Calculated properties

CH$_{3}$CCH* → CH$_{2}$CCH* + H* on Ir(100) | RPBE//rev-vdW-DF2 (remark: not checked against measurements) | reaction energy (each species adsorbed separately) 0.02 eV
splitting of adsorbed CH$_{2}$CHCHCH$_{2}$ into adsorbed CH$_{2}$CHCHCH and one hydrogen adatom on the silicon-terminated (10$\bar{1}$1) plane of hexagonal MoSi$_{2}$ | rev-vdW-DF2 (remark: not checked against measurements) | reaction energy (each species adsorbed separately) -0.23 eV
amorphous SiO$_{2}$ bearing 2.1 trimethylsiloxy groups and 2.1 OH groups per nm², etch step (*O)3Si(OH) + HF(g) + H2O(g) → (*O)2SiF(OH) + *OH + H2O(g) (HF breaking the Si-O back bond, with H2O as the proton's relay), at the Si that starts bonded to O at 1.60, O at 1.61, O at 1.62 and O at 1.65 Å, whose 1.61 Å bond breaks, 1.45 nm² cell | r²SCAN+rVV10 (remark: not checked against measurements; one patch of a glass that a learned potential made; one site of one small amorphous model; the product is barely a minimum) | reaction energy (from the separated reactants to the adsorbed products, before desorption) 0.24 eV
CH$_{3}$N(CH)CH$_{3}$* → CH$_{3}$N(CH)CH$_{2}$* + H* on Al/Ru-terminated RuAl(110) | rev-vdW-DF2 (remark: not checked against measurements) | reaction energy (each species adsorbed separately) -0.09 eV
the reaction SiBr2CH3* → SiBrCH3* + Br* on Si-terminated ZrSi2(021) (axes c < a < b) | r²SCAN+rVV10//rev-vdW-DF2 (remark: not checked against measurements) | reaction energy (each species adsorbed separately) -0.76 eV
surface reaction NiCl$_{2}$(ads) → NiCl(ads) + Cl(ads) on Al/Ni-terminated NiAl(110) with 22.4 Ni adatoms per nm², 0.94 nm² cell | rev-vdW-DF2 (remark: this method puts whole depositions too far uphill; the surface itself rearranges; the layer rearranges into a higher form than its reference, and a lower one may exist; an adsorbed state may be short-lived; the layer rearranges into a lower form than its reference) | reaction energy (each species adsorbed separately) -0.10 eV
the reaction dmap* + CH3CH2OH* → Hdmap* + CH3CH2O* on Cu(111), Hdmap: 1-dimethylamino-2-propanol, dmap: 1-dimethylamino-2-propoxide | rev-vdW-DF2 (remark: not checked against measurements) | reaction energy (each species adsorbed separately) 0.20 eV
the reaction AlH3* + CuI* → AlH3I* + Cu* on Al/Cu-terminated θ-CuAl2(101) | rev-vdW-DF2 (remark: this method puts whole depositions too far uphill) | reaction energy (each species adsorbed separately) 0.22 eV
reaction Zr(CH3)2(Cp)* → Zr(CH3)(Cp)* + CH3* on Al-terminated D023-ZrAl3(110) | r²SCAN+rVV10//rev-vdW-DF2 (remark: this method puts whole depositions too far uphill) | reaction energy (each species adsorbed separately) -0.36 eV
splitting of surface-bound MoP(PF$_{3}$)$_{4}$ into surface-bound Mo(PF$_{3}$)$_{4}$ and one phosphorus adatom on the (001) face of beta-Mo$_{2}$N terminated by molybdenum and nitrogen | rev-vdW-DF2 (remark: this method puts whole depositions too far uphill; a pose with a barely broken bond is lower) | reaction energy (each species adsorbed separately) -1.05 eV
CH$_{3}$NCH* fragmentation step giving CH$_{3}$N* + CH* on a CoSi$_{2}$(110) slab with an Co/Si mixed termination | rev-vdW-DF2 (remark: not checked against measurements) | reaction energy (each species adsorbed separately) -0.47 eV
the reaction CH3CH2I* → C2H5* + I* on Rh(111) precovered with 3.0 PF3 per nm², 1.01 nm² cell | rev-vdW-DF2 (remark: not checked against measurements) | reaction energy (each species adsorbed separately) -1.18 eV
surface reaction AlH(Me-amd)(ads) → AlH(ads) + Me-amd(ads) on Co(0001), Me-amd: N,N'-dimethylacetamidinate | r²SCAN+rVV10//rev-vdW-DF2 (remark: this method puts whole depositions too far uphill) | reaction energy (each species adsorbed separately) 0.76 eV
reaction Me-amd* → CH3NC(CH3)NCH2* + H* on Ru(10-15) precovered with 3.0 O per nm², 1.35 nm² cell, Me-amd: N,N'-dimethylacetamidinate | RPBE//rev-vdW-DF2 (remark: not checked against measurements) | reaction energy (each species adsorbed separately) 0.57 eV
reaction Al(C2H5)2(dmap)* → Al(C2H5)(dmap)* + C2H5* on Al/Cu-terminated η2-CuAl(001) (axes b < c < a), dmap: 1-dimethylamino-2-propoxide | r²SCAN+rVV10//rev-vdW-DF2 (remark: this method puts whole depositions too far uphill) | reaction energy (each species adsorbed separately) -0.06 eV
cyclo[C(O)CCHCH$_{2}$CHCCH$_{2}$CH$_{2}$](ads) → CCHCH$_{2}$CHCCH$_{2}$CH$_{2}$CO(ads) on Pt(111) | optB88-vdW//rev-vdW-DF2 (remark: not checked against measurements) | reaction energy (each species adsorbed separately) -0.66 eV
La$_{2}$Hf$_{2}$O$_{7}$ (amorphous), reaction La-O + H2O → La-OH + H-O of one molecule with one La-O bond, at one 2.5 Å bond picked for a low product, with the attacked La bonded to 7 O, and the leaving O to 2 Hf and 1 La at angles of 105° and 108° to the bond | PBE0-D3(BJ) on r²SCAN+rVV10 geometries (remark: the same calculation in r2SCAN+rVV10 missed its lab check on reaction energies; a learned potential made the glass; other bonds change too; the search is unsure in glasses with a metal; the attacked bond doesn't fully break; the energy may include a settling of the glass) | reaction energy (from the free gas and the empty glass, negative if favourable) -1.77 eV
Al$_{2}$SiO$_{5}$ (amorphous), reaction Al-O + HCl → Al-Cl + H-O of one molecule with one Al-O bond, at one 1.81 Å bond picked as typical, with the attacked Al bonded to 4 O, and the leaving O to 1 Si and 2 Al at angles of 112° and 122° to the bond | PBE0-D3(BJ) on r²SCAN+rVV10 geometries (remark: the same calculation in r2SCAN+rVV10 missed its lab check on reaction energies; a learned potential made the glass; other bonds change too; the search is unsure in glasses with a metal) | reaction energy (from the free gas and the empty glass, negative if favourable) 1.22 eV
TeO$_{2}$ (amorphous), reaction Te-O + NH3 → Te-NH2 + H-O of one molecule with one Te-O bond, at one 1.99 Å bond picked as typical, with the attacked Te bonded to 4 O, and the leaving O to 2 Te at an angle of 123° to the bond | rev-vdW-DF2 on r²SCAN+rVV10 geometries (remark: the same calculation in r2SCAN+rVV10 missed its lab check on reaction energies; a learned potential made the glass; other bonds change too; the attacked bond doesn't fully break) | reaction energy (from the free gas and the empty glass, negative if favourable) 0.61 eV
La$_{2}$Si$_{2}$O$_{7}$ (amorphous), reaction Si-O + H2S → Si-SH + H-O of one molecule with one Si-O bond, at one typical bond | rev-vdW-DF2 on r²SCAN+rVV10 geometries (remark: the same calculation in r2SCAN+rVV10 missed its lab check on reaction energies; a learned potential made the glass; the search is unsure in glasses with a metal; many such bonds gave no path) | reaction energy (from the free gas and the empty glass, negative if favourable) 1.86 eV
dissociation of adsorbed N$_{2}$H$_{4}$ into 2 adsorbed NH$_{2}$ on Mo(321) with 3.6 preadsorbed N(CH$_{3}$)$_{2}$ per nm², 1.11 nm² cell | optB88-vdW//rev-vdW-DF2 (remark: not checked against measurements) | reaction energy (each species adsorbed separately) -3.14 eV
the reaction Ta(CH3O)5(NH3)* → Ta(CH3O)5(NH2)* + H* on N-terminated ε-TaN(10-11) | rev-vdW-DF2 (remark: this method puts whole depositions too far uphill) | reaction energy (each species adsorbed separately) -0.47 eV
elementary step SiH$_{3}$Cl* → SiH$_{2}$Cl* + H* on the Cl-precovered (8.8 per nm²) Si-terminated RhSi(011) surface of MnP type, axes b < a < c, 1.58 nm² cell | rev-vdW-DF2 (remark: not checked against measurements; the layer rearranges into a higher form than its reference, and a lower one may exist; an adsorbed state may be short-lived) | reaction energy (each species adsorbed separately) -0.84 eV
Cl elimination, SiCl$_{3}$N(C(CH$_{3}$)(NCH$_{3}$))(CH$_{3}$)* → SiCl$_{2}$N(C(CH$_{3}$)(NCH$_{3}$))(CH$_{3}$)* + Cl*, on Ni/Si-terminated NiSi(010) (b < a < c axis convention) | optB88-vdW//rev-vdW-DF2 (remark: not checked against measurements; a lower, chelated state may have been missed) | reaction energy (each species adsorbed separately) -1.15 eV